Task: estimate the BEEF-vdW result for tetragonal NaKCs6S4 (I-42m) (remark: doubtful: the cell and its end members may not have kept one structure).
Answer: energy of mixing from Cs3KS2 and Cs3NaS2 in the P-4m2 structure -1.704 meV/atom